Simulation summary

When NiPdGeSi (space group Pm) is calculated with PET-OMat-S (machine-learned potential), the modulus of rigidity (Hill average) is 48.29 GPa and the Hill-averaged Young's modulus is 129.5 GPa.
We ran SevenNet-0 (machine-learned potential) on SnZrSr₂O₆ (space group C2/m) and found that its modulus of rigidity (Hill average) is 72.88 GPa and its Hill-averaged Young's modulus is 187.5 GPa.
We ran optB88-vdW on trigonal Se (remark: doubtful: it relaxed to a cell whose proportions differ from the given one's by over 8%) and found that its modulus of rigidity (Hill average) is 14.86 GPa, its Hill-averaged Young's modulus is 37.04 GPa, its c11 is 30.08 GPa, its c12 is 9.86 GPa and its c13 is 23.50 GPa. When it is measured, the shear modulus is 9.2 GPa (trigonal, isotropic value for single-crystal data), the Young's modulus is 23.4 GPa (hexagonal, isotropic average from single-crystal elastic constants, ultrasonics), the C11 is 18.7 GPa (hexagonal, single crystal, 300 K), the C12 is 7.1 GPa (hexagonal, single crystal, 300 K) and the C13 is 26.2 GPa (hexagonal, single crystal, 300 K).
We ran MACE-MPA-0 (machine-learned potential) on Ir₃CoZr₄Sb₄ (space group P4̄3m) and found that its modulus of rigidity (Hill average) is 67.39 GPa, its Hill-averaged Young's modulus is 177.5 GPa, its c11 is 262.7 GPa, its c12 is 111.1 GPa, its c44 is 62.32 GPa and its polycrystalline Poisson's ratio ν (Hill average) is 0.317.